Calculated properties

Calculations on Zr3MgN [Cmcm] with r2SCAN-L yield a D(E) averaged from about 0.4 eV below to about 0.4 eV above E_F of 0.655 states/eV per atom.

With r2SCAN+D3(BJ)-ATM, we obtain for the (100) Zn4Pd2Y surface [P42/mnm] (7.3 Å film) (remark: doubtful) a D(E) averaged from about 0.2 eV below to about 0.2 eV above E_F of 0.549 states/eV per atom.

With DFT-PBEsol, we obtain for the (110) Cu8Sb surface [I4/mmm] (11.0 Å film) a D(E) averaged from about 0.2 eV below to about 0.2 eV above E_F of 0.311 states/eV per atom.

Calculations on the (10-10) surface of BaPd2Ga [P63/mmc] (7.6 Å film) with r2SCAN+SOC yield a surface energy per unit area of 1.09 J m-2.

Calculations on La3MgBa3Se8 [R-3m] with DFT-PBEsol yield a D(E) averaged from about 0.4 eV below to about 0.4 eV above E_F of 0.244 states/eV per atom.

With optB88-vdW, we obtain for Si_P in H3Sn2PCO3Cl2 [P-1] (1 in 4) (remark: doubtful: it includes the strain energy of another functional's geometry) a substitution energy E_sub of 0.82 eV.

With MS-B86bl, we obtain for a neutral Cs vacancy (7-fold site) in Cs2LiPO4 [Cmc21] (32-atom cell) a M_tot per cell of 0.999 μ_B and a maximum local spin moment of 0.106 μ_B.

Calculations on Ag_Pt (site 1 of 5) in Zn3Pt12Nb [P4/mmm] (1 in 24) with DFT-PBEsol yield a D(E) averaged from about 0.4 eV below to about 0.4 eV above E_F of 0.632 states/eV per atom.

Calculations on C15 Fe2Hf with SCAN yield a D(E) averaged from about 0.4 eV below to about 0.4 eV above E_F of 0.528 states/eV per atom, a DOS spin polarization near E_F of -8.32 % and a maximum local spin moment of 2.232 μ_B.

With DFT-r2SCAN, we obtain for Ru_Si in SiN2 [Pa-3] (25% Ru) (remark: doubtful: the moment doesn't fit the electron count, so bands are partly filled on this k-mesh) a M_tot per cell of 1.863 μ_B and a maximum local spin moment of 1.189 μ_B.

With PET-MAD-S 1.6 (machine-learned potential), we obtain for Bi2PdY6 [P-62m] a single-crystal elastic constant C44 of 39.54 GPa, a Poisson's ratio from the Hill-averaged bulk and shear moduli of 0.272, a longitudinal wave velocity of the polycrystalline aggregate of 3.822 km/s, a polycrystalline transverse sound velocity of 2.139 km/s and an elastic Debye temperature θ_D of 232.4 K.

With DFT-r2SCAN, we obtain for Ga2PdIrLa [P4/nmm] a mean atomic volume of 19.3 Å³ per atom.

With DFT-r2SCAN, we obtain for the (111) surface of Co [Fm-3m] (14.0 Å film) a net spin moment of 1.79 μ_B/atom.

With DFT-PBEsol, we obtain for Zr substituting for Ta (next to 4 Mo and 10 Ta) in Ta5Mo2 [R-3m] (20% Zr) a D(E) averaged from about 0.4 eV below to about 0.4 eV above E_F of 1.026 states/eV per atom.

Calculations on the (010) Ir2Ta surface [Cmmm] (18.0 Å film) with MACE-MPA-0 (machine-learned potential) yield a surface energy per unit area of 2.88 J m-2.

Calculations on Sb_Ta in TaBa3NaO6 [R-3c] (1 in 4) with vdW-DF3-opt1 (remark: doubtful: it includes the strain energy of another functional's geometry) yield a substitution energy E_sub of 5.15 eV.